Formula & Symmetry & System & Functional & Remark & Valence band maximum below the vacuum level [eV] \\
\hline
PrInO3 & Pnma & (121) surface & r2SCAN & 4f levels left out & 6.06 \\